formula  symmetry  system  method  result
MnAl12  Im-3  Cd substituting for Al, 1 in 24  HISS+SOC  density of states within about 0.4 eV of the Fermi energy 0.232 states/eV per atom
kesterite-type ZnCu2GeSe4  -  -  DFT-PBEsol  ΔHf -0.34 eV/atom